DFT results

Compound, Space group, System, Functional, Remark, Result
monoclinic ZrO₂, "P2₁/c, #14", "Ni_Zr defect, charge -2, spin 1, about C1 symmetry, nucleus: Zr with 7 O at 1.97 to 2.33 Å, 3.8 Å from the atom with the most spin", r²SCAN on HSE06 geometries, -, atomic spin population (Voronoi partitioning) 0.006 electrons
HfO2, Pca21, "Sc on Hf's site next to a vacancy of O, charge +2, spin 1/2, on the O site with 3 Hf at a mean 2.10 Å, about C1 symmetry, nucleus: Hf with 7 O at 2.09 to 2.20 Å, 2.15 Å from the atom with the most spin", DFT-HSE06, the electron may be partly the host's own, atomic spin population (Voronoi partitioning) -0.011 electrons; site-projected net spin of s character (PAW sphere) -0.001 electrons; net p-electron spin within the atom's projector augmented-wave sphere -0.001 electrons; N_d↑ − N_d↓ in the atom's PAW sphere -0.011 electrons
4H-SiC, -, "vanadium replacing silicon complexed with interstitial hydrogen, 4H polytype, charge -1, spin 1/2, on the hexagonal site of Si, about Cs symmetry, nucleus: Si with 4 C at 1.85 to 1.89 Å, 3.09 Å from the atom with the most spin, mean of 2 alike", PBEsol on HSE06 geometries, a mean over unlike nuclei or directions, atomic spin population (Voronoi partitioning) 0.006 electrons
InP, -, "As_In defect, charge +1, spin 1/2, about Td symmetry, nucleus: In with 4 P at 2.55 to 2.56 Å, 6.47 Å from the atom with the most spin, mean of 12 alike", DFT-HSE06, -, atomic spin population (Voronoi partitioning) 0.000 electrons